DFT results

amorphous oxide with a metal composition of In:Ga:Zn = 4:1:1, In atom (with a share of the trapped electrons; neighbours O at 2.07, 2.21, 2.21, 2.38 and 2.42 Å; nearest metal Ga at 2.86 Å; 1.81 Å from the defect) at an O vacancy with one H 3.7 Å away (charge -1; as H on metal; the missing O was bonded to 4 In; the metals nearest to the vacant site are Ga at 1.7 Å, In at 1.7 Å, In at 1.8 Å, In at 3.2 Å and Zn at 3.6 Å)
functional: r²SCAN
remark: not checked against measurements; a learned potential made the glass; it may ionize in a larger cell; metals trap two of the electrons, and in HSE06 such forms are almost never as stable as charge +1; without the cell's charged background, about 0.2 eV higher per unit of positive charge; with the core hole its sign may differ
initial-state In 1s binding energy relative to the average for indium in the defect-free film: 0.38 eV
ΔEB(In 1s, initial state) with respect to the same site in the defect-free cell: 0.81 eV

In-Ga-O in the amorphous phase (In:Ga at. ratio 2:1), In atom (neighbours O at 2.02, 2.03, 2.10 and 2.10 Å; nearest metal Ga at 3.14 Å; 2.27 Å from the defect) at an O vacancy (charge +2; the missing O was bonded to 3 In and 1 Ga; nearest metals In at 2.3 Å, Ga at 2.4 Å, In at 2.5 Å, In at 3.2 Å and Ga at 3.5 Å)
functional: r²SCAN
remark: not checked against measurements; a learned potential made the glass; without the cell's charged background, about 0.2 eV higher per unit of positive charge; with the core hole its sign may differ
initial-state In 1s binding energy relative to the average for indium in the defect-free film: 0.73 eV
ΔEB(In 1s, initial state) with respect to the same site in the defect-free cell: 0.60 eV

amorphous oxide with a metal composition of In:Ga:Zn = 10:1:1, In atom (bonded to 5 O; 3.89 Å from the defect) at interstitial H (charge -1; as H on metal; nearest metals Zn at 1.9 Å, Ga at 2.0 Å, In at 2.1 Å, In at 3.1 Å and In at 3.1 Å)
functional: r²SCAN
remark: not checked against measurements; a learned potential made the glass; usually not the lowest form at this charge; without the cell's charged background, about 0.2 eV higher per unit of positive charge; with the core hole its sign may differ
initial-state In 1s binding energy relative to the average for indium in the defect-free film: -0.17 eV
ΔEB(In 1s, initial state) with respect to the same site in the defect-free cell: -0.10 eV

amorphous oxide with a metal composition of In:Ga:Zn = 5:1:3, In atom (bonded to 5 O; 3.78 Å from the defect) at an O vacancy with one H 3.7 Å away (charge +1; as H on metal; the missing O was bonded to 3 In and 1 Zn; the metals nearest to the vacant site are Zn at 1.6 Å, In at 2.1 Å, In at 2.6 Å, Zn at 3.0 Å and In at 3.0 Å)
functional: r²SCAN
remark: not checked against measurements; a learned potential made the glass; without the cell's charged background, about 0.2 eV higher per unit of positive charge; with the core hole its sign may differ
initial-state In 1s binding energy relative to the average for indium in the defect-free film: 0.16 eV
ΔEB(In 1s, initial state) with respect to the same site in the defect-free cell: 0.53 eV

In-Ga-O in the amorphous phase (In:Ga at. ratio 3:1), In atom (bonded to 5 O; 3.91 Å from the defect) at an O vacancy holding two H (charge 0; as two H on metals; the missing O was bonded to 3 In and 1 Ga; nearest metals In at 2.1 Å, Ga at 2.2 Å, In at 2.3 Å, In at 2.4 Å and In at 3.3 Å)
functional: r²SCAN
remark: not checked against measurements; a learned potential made the glass; with the core hole its sign may differ
initial-state In 1s binding energy relative to the average for indium in the defect-free film: -0.40 eV
ΔEB(In 1s, initial state) with respect to the same site in the defect-free cell: -0.01 eV

In-Zn-O in the amorphous phase (In:Zn at. ratio 5:1), In atom (bonded to 5 O and 1 H; to 6 O without the defect; 2.20 Å from the defect) at an O vacancy holding one H (charge +1; as H on metal; the missing O was bonded to 3 In; nearest metals In at 2.0 Å, In at 2.3 Å, In at 2.3 Å, Zn at 3.0 Å and In at 3.4 Å)
functional: r²SCAN
remark: not checked against measurements; a learned potential made the glass; without the cell's charged background, about 0.2 eV higher per unit of positive charge; with the core hole its sign may differ
initial-state In 1s binding energy relative to the average for indium in the defect-free film: 0.55 eV
ΔEB(In 1s, initial state) with respect to the same site in the defect-free cell: 0.59 eV

amorphous In-Ga-Zn oxide (In:Ga:Zn = 2:3:1), In atom (neighbours O at 2.12, 2.15, 2.15 and 2.30 Å; H at 1.82 Å; nearest metal Zn at 3.04 Å; 1.82 Å from the defect) at interstitial H (charge -1; as H on metal; nearest metals In at 1.8 Å, Ga at 1.9 Å, In at 2.5 Å, Zn at 2.6 Å and In at 3.2 Å)
functional: r²SCAN
remark: not checked against measurements; a learned potential made the glass; usually not the lowest form at this charge; without the cell's charged background, about 0.2 eV higher per unit of positive charge; with the core hole its sign may differ
initial-state In 1s binding energy relative to the average for indium in the defect-free film: 0.81 eV
ΔEB(In 1s, initial state) with respect to the same site in the defect-free cell: 0.32 eV

amorphous In-Zn oxide (In:Zn = 2:1), In atom (bonded to 6 O; 3.64 Å from the defect) at an O vacancy (charge +2; the missing O was bonded to 3 In; nearest metals In at 1.9 Å, In at 2.2 Å, In at 2.5 Å, In at 3.0 Å and In at 3.2 Å)
functional: r²SCAN
remark: not checked against measurements; a learned potential made the glass; without the cell's charged background, about 0.2 eV higher per unit of positive charge; with the core hole its sign may differ
initial-state In 1s binding energy relative to the average for indium in the defect-free film: -0.33 eV
ΔEB(In 1s, initial state) with respect to the same site in the defect-free cell: -0.12 eV

amorphous oxide with a metal composition of In:Ga:Zn = 5:1:6, In atom (bonded to 5 O; 3.92 Å from the defect) at an O vacancy (charge +2; the missing O was bonded to 2 In and 2 Zn; nearest metals Zn at 2.1 Å, In at 2.2 Å, In at 2.6 Å, Zn at 2.8 Å and Zn at 3.1 Å)
functional: r²SCAN
remark: not checked against measurements; a learned potential made the glass; without the cell's charged background, about 0.2 eV higher per unit of positive charge; with the core hole its sign may differ
initial-state In 1s binding energy relative to the average for indium in the defect-free film: 0.34 eV
ΔEB(In 1s, initial state) with respect to the same site in the defect-free cell: 0.23 eV

amorphous In-Ga-Zn oxide (In:Ga:Zn = 3:2:1), In atom (bonded to 6 O; 3.54 Å from the defect) at an O vacancy holding one H (charge -1; as H on metal; the missing O was bonded to 1 In, 1 Ga and 1 Zn; nearest metals In at 1.9 Å, Ga at 2.0 Å, Zn at 2.4 Å, In at 2.5 Å and Ga at 3.0 Å)
functional: r²SCAN
remark: not checked against measurements; a learned potential made the glass; it may ionize in a larger cell; metals trap two of the electrons, and in HSE06 such forms are almost never as stable as charge +1; includes a lasting rearrangement of the glass; without the cell's charged background, about 0.2 eV higher per unit of positive charge; with the core hole its sign may differ
initial-state In 1s binding energy relative to the average for indium in the defect-free film: -0.10 eV
ΔEB(In 1s, initial state) with respect to the same site in the defect-free cell: -0.12 eV

amorphous oxide with a metal composition of In:Ga:Zn = 1:3:6, In atom (with a share of the trapped electrons; neighbours O at 2.16, 2.19, 2.24 and 2.27 Å; nearest metal In at 2.84 Å; 2.75 Å from the defect) at interstitial H (charge -1; as a hydroxyl; nearest metals Zn at 2.5 Å, Zn at 2.6 Å, In at 2.7 Å, In at 2.8 Å and In at 3.1 Å)
functional: r²SCAN
remark: not checked against measurements; a learned potential made the glass; metals trap two of the electrons, and in HSE06 such forms are almost never as stable as charge +1; without the cell's charged background, about 0.2 eV higher per unit of positive charge; with the core hole its sign may differ
initial-state In 1s binding energy relative to the average for indium in the defect-free film: 0.36 eV
ΔEB(In 1s, initial state) with respect to the same site in the defect-free cell: 0.35 eV

In-Ga-O in the amorphous phase (In:Ga at. ratio 1:2), In atom (bonded to 5 O; 3.43 Å from the defect) at interstitial H (charge +1; as a hydroxyl; nearest metals Ga at 2.3 Å, Ga at 2.7 Å, In at 2.7 Å, Ga at 2.8 Å and Ga at 2.9 Å)
functional: r²SCAN
remark: not checked against measurements; a learned potential made the glass; includes a lasting rearrangement of the glass; without the cell's charged background, about 0.2 eV higher per unit of positive charge; with the core hole its sign may differ
initial-state In 1s binding energy relative to the average for indium in the defect-free film: 0.00 eV
ΔEB(In 1s, initial state) with respect to the same site in the defect-free cell: 0.01 eV

In-Ga-O in the amorphous phase (In:Ga at. ratio 1:1), In atom (bonded to 6 O; 3.70 Å from the defect) at an O vacancy with one H 2.6 Å away (charge -1; as H on metal; the missing O was bonded to 2 In and 1 Ga; the metals nearest to the vacant site are Ga at 1.6 Å, In at 1.9 Å, In at 2.0 Å, Ga at 3.6 Å and In at 3.7 Å)
functional: r²SCAN
remark: not checked against measurements; a learned potential made the glass; metals trap two of the electrons, and in HSE06 such forms are almost never as stable as charge +1; without the cell's charged background, about 0.2 eV higher per unit of positive charge; with the core hole its sign may differ
initial-state In 1s binding energy relative to the average for indium in the defect-free film: -0.21 eV
ΔEB(In 1s, initial state) with respect to the same site in the defect-free cell: -0.12 eV

amorphous oxide with a metal composition of In:Ga:Zn = 1:1:2, In atom (bonded to 6 O; 2.70 Å from the defect) at interstitial H (charge +1; as a hydroxyl; nearest metals Zn at 2.5 Å, Zn at 2.5 Å, In at 2.7 Å, In at 2.7 Å and In at 2.7 Å)
functional: r²SCAN
remark: not checked against measurements; a learned potential made the glass; includes a lasting rearrangement of the glass; without the cell's charged background, about 0.2 eV higher per unit of positive charge; with the core hole its sign may differ
initial-state In 1s binding energy relative to the average for indium in the defect-free film: -0.04 eV
ΔEB(In 1s, initial state) with respect to the same site in the defect-free cell: 0.15 eV

In-Zn-O in the amorphous phase (In:Zn at. ratio 1:2), In atom (bonded to 6 O; 3.84 Å from the defect) at an O vacancy (charge 0; the missing O was bonded to 2 In and 1 Zn; nearest metals In at 1.6 Å, Zn at 1.6 Å, In at 2.1 Å, Zn at 2.9 Å and Zn at 3.2 Å)
functional: r²SCAN
remark: not checked against measurements; a learned potential made the glass; with the core hole its sign may differ
initial-state In 1s binding energy relative to the average for indium in the defect-free film: -0.24 eV
ΔEB(In 1s, initial state) with respect to the same site in the defect-free cell: -0.05 eV

amorphous oxide with a metal composition of In:Ga:Zn = 3:1:1, In atom (with a share of the trapped electrons; neighbours O at 2.15, 2.15, 2.21, 2.26 and 2.29 Å; nearest metal Ga at 3.02 Å; 2.08 Å from the defect) at an O vacancy (charge 0; the missing O was bonded to 4 In; nearest metals In at 1.8 Å, In at 2.1 Å, In at 2.4 Å, In at 2.6 Å and In at 3.8 Å)
functional: r²SCAN
remark: not checked against measurements; a learned potential made the glass; with the core hole its sign may differ
initial-state In 1s binding energy relative to the average for indium in the defect-free film: 0.48 eV
ΔEB(In 1s, initial state) with respect to the same site in the defect-free cell: 0.44 eV

amorphous oxide with a metal composition of In:Ga:Zn = 1:4:1, In atom (bonded to 6 O; 2.78 Å from the defect) at interstitial H (charge +1; as a hydroxyl; nearest metals Ga at 2.4 Å, In at 2.8 Å, Ga at 2.8 Å, Ga at 3.0 Å and In at 3.1 Å)
functional: r²SCAN
remark: not checked against measurements; a learned potential made the glass; without the cell's charged background, about 0.2 eV higher per unit of positive charge; with the core hole its sign may differ
initial-state In 1s binding energy relative to the average for indium in the defect-free film: 0.03 eV
ΔEB(In 1s, initial state) with respect to the same site in the defect-free cell: 0.07 eV

amorphous oxide with a metal composition of In:Ga:Zn = 2:1:3, In atom (bonded to 6 O; 2.91 Å from the defect) at interstitial H (charge +1; as a hydroxyl; nearest metals Ga at 2.2 Å, Zn at 2.4 Å, Zn at 2.6 Å, Ga at 2.9 Å and In at 2.9 Å)
functional: r²SCAN
remark: not checked against measurements; a learned potential made the glass; without the cell's charged background, about 0.2 eV higher per unit of positive charge; with the core hole its sign may differ
initial-state In 1s binding energy relative to the average for indium in the defect-free film: 0.59 eV
ΔEB(In 1s, initial state) with respect to the same site in the defect-free cell: 0.36 eV

amorphous oxide with a metal composition of In:Ga:Zn = 2:1:1, In atom (bonded to 5 O and 1 H; to 6 O without the defect; 2.02 Å from the defect) at an O vacancy with one H 2.6 Å away (charge -1; as H on metal; the missing O was bonded to 1 In, 1 Ga and 2 Zn; the metals nearest to the vacant site are Ga at 1.6 Å, In at 1.7 Å, Zn at 2.2 Å, Zn at 2.3 Å and Zn at 3.6 Å)
functional: r²SCAN
remark: not checked against measurements; a learned potential made the glass; metals trap two of the electrons, and in HSE06 such forms are almost never as stable as charge +1; without the cell's charged background, about 0.2 eV higher per unit of positive charge; with the core hole its sign may differ
initial-state In 1s binding energy relative to the average for indium in the defect-free film: -0.08 eV
ΔEB(In 1s, initial state) with respect to the same site in the defect-free cell: 0.10 eV